Q: What does DFT (LDA) give for 2D NbOClBr (NbOI2 prototype), Cl top / Br bottom (without the polar distortion, at its own equilibrium lattice) (remark: not checked against measurements)?
A: The energy referenced to the polar configuration is 0.37 meV per 8-atom cell.

Task: estimate the DFT (LDA) result for a single layer of NbOI2-type TiOCl2 (antipolar ordering by rows (alternate rows reversed), polar-phase lattice) (remark: not checked against measurements).
Answer: energy referenced to the polar configuration 1.1 meV per 8-atom cell